Compound, Symmetry, Theory, Calculated band-gap energy [eV]
alpha-MnMoO4, C2/m, r2SCAN+U+rVV10, 2.55